| Compound | Space group | Method | Remark | Enthalpy of mixing ΔH_mix from the C2 end members CaAu2GeS2Se2 and CaAg2GeS2Se2 [meV atom⁻¹] |
|---|---|---|---|---|
| CaAgAuGeS2Se2 | C2 | DFT-PBEsol | doubtful: the cell and its end members may not have kept one structure | 4.782 |